DFT results

crystal & symmetry & method & result \\
\hline
Mo4Zr9O3 & P6_3/mmc, #194 & r²SCAN & formation energy -1.2 eV/atom \\
Ni9MoGe2 & P4/mmm, #123 & r²SCAN & shortest Ni–Ge bond length 2.48 Å; shortest Mo–Ni bond length 2.51 Å; Ni–Ni nearest-neighbor distance 2.51 Å \\
Sn3FeY & Cmmm, #65 & r²SCAN & ⟨V_Bader⟩(Y) 18.2 Å^3; ⟨V_Bader⟩(Fe) 16.5 Å^3; ⟨V_Bader⟩(Sn) 28.6 Å^3 \\
PdCo2K2O6 & C2/m, #12 & r2SCAN+U & ⟨V_Bader⟩(K) 17.2 Å^3; ⟨V_Bader⟩(Co) 7.5 Å^3; ⟨V_Bader⟩(Pd) 11.1 Å^3; ⟨V_Bader⟩(O) 12.2 Å^3 \\
SiC6N4H8F6 & Cmmm, #65 & r2SCAN+rVV10 & formation energy relative to the convex hull 196 meV per atom; cohesive energy (E_coh) 4.78 eV/atom; density 2.05 g cm⁻³ \\
SnPO4F & Pnma, #62 & r²SCAN & electron DOS effective mass 0.49 mₑ; effective DOS N_c (T = 300 K) 8.6e+18 cm⁻³; energy difference between the first and second conduction bands 1.27 eV; effective mass of holes 4.8 mₑ; hole density-of-states effective mass 9.5 mₑ; effective density of states for holes at T = 300 K 7.4e+20 cm⁻³ \\
Mg2Ga & P-62c & r²SCAN & electron occupation of the 4s subshell per gallium atom 1.6; DOS-weighted average of E − E_F over occupied Ga 4s states -6.37 eV; electron occupation of the 4p subshell per gallium atom 3.6; DOS-weighted average of E − E_F over occupied Ga 4p states -2.51 eV \\
Cr2Ba3O6 & R-3c, #167 & HSE & computed E_g 4.0 eV \\
Co3Ni3S8 & R-3m, #166 & r²SCAN & PDOS(E_F) of nickel 3d orbitals per eV per atom of Ni 0.66; PDOS(E_F) of cobalt 3d orbitals per eV per atom of Co 0.54; PDOS(E_F) of sulfur 3p orbitals per eV per atom of S 0.35 \\
Sr5Ba2Sb3O2 & I4/mmm, #139 & r2SCAN+rVV10 & shortest Sr–O bond length 2.46 Å; shortest Ba–O bond length 3.34 Å; shortest Sr–Sb bond length 3.38 Å \\
Au12Ag6Pt & R-3, #148 & r²SCAN & Drude plasma energy ħΩ_p 6.73 eV; root-mean-square Fermi velocity 10.5 ×10⁵ m/s; ρλ 11.8 ×10⁻¹⁶ Ω m²; smallest intraband plasma frequency 6.61 eV; max. plasma freq. 6.79 eV; ρλ product along the best axis 11.6 ×10⁻¹⁶ Ω m² \\
Be2Tl3NaCl8 & P-3m1, #164 & r2SCAN+rVV10 & formation energy relative to the convex hull 21 meV per atom; cohesive energy (E_coh) 3.47 eV/atom; density 4.47 g cm⁻³; E_form (SOC) -1.538 eV/atom \\